According to r2SCAN meta-GGA, the (001) surface of YBiO4 [P2/c] (10.9 Å film) has a conduction band minimum below the vacuum level of 6.11 eV.
At the SevenNet-0 (machine-learned potential) level, Ag5 Hf1 [P4/mmm] shows a Hill-averaged shear modulus G_H of 14.30 GPa, an E_VRH of 40.74 GPa, an elastic constant C11 of 98.89 GPa, an elastic constant C12 of 80.26 GPa, an elastic constant C13 of 88.87 GPa and an elastic constant C33 of 106.4 GPa.
According to r2SCAN meta-GGA, aluminum orthovanadate (AlVO4) [C2/m] has a closest atom–atom distance of 1.650 Å.
At the HISS level, the (110) surface of Mn2AlSi [P4/mmm] (6.1 Å film) shows a WF of 4.40 eV.